First-principles data

## Cu2InGaO4 (space group C2/m), at 5 GPa
AM05 results
mean electron effective mass: 0.47 m_e